Simulation summary

At the r²SCAN+rVV10 level, tetragonal Ta2Ni5Ir2Se (No. 139) shows an atomic volume of 14.0 A^3/atom.
At the r²SCAN level, Y8Si (P-62m) shows a total magnetic moment per atom of 0.00 μB/atom.
At the r²SCAN level, tetragonal MgNi2Pd5 (No. 123) shows a formation energy from the elements of -0.21 eV per atom.
At the HSE06 level, trigonal GaMo3Se3 (No. 147) shows a calculated bandgap of 0.00 eV.
According to r²SCAN+U, ZnPtCrO3 (P3m1) has a formation energy from the elements of -1.62 eV per atom.
Measurements on CoS2 (pyrite, Pa-3) find a formation enthalpy of -36.6 kcal/mol, or -0.529 eV/atom (298 K). According to r²SCAN, CoS2 (P63/mmc) has a formation energy from the elements of -0.35 eV per atom.
At the r²SCAN level, CuNiF7 (C2/c) shows a compression modulus of 42 GPa.
At the r²SCAN with spin-orbit coupling level, cubic Mg2NiSn (No. 216) shows an E_inv (r2SCAN, negative for inverted bands) of -0.26 eV.
At the B3LYP level, Ca3TbAlTi3O12 (Ibca) (remark: 4f moments left out) shows a total magnetic moment per atom of 0.00 μB/atom.
According to r²SCAN, orthorhombic CoNi4Cu (No. 47) has a largest atomic magnetic moment of 2.01 μB, a magnetic polarization J of 0.80 T, a magnitude of the spin polarization at the Fermi level of 75 % and a FM stabilisation energy against the most favourable competing order of 5 meV per magnetic atom.
At the r²SCAN level, orthorhombic In2WN2 (No. 25) shows an atomic volume of 15.4 A^3/atom.
At the r²SCAN level, triclinic Y2Cr3S12 (No. 2) shows a formation energy from the elements of -1.03 eV per atom.